Computed values

Within DFT-r2SCAN, pentlandite Co8FeS8 is found to have a θCW of -13 K.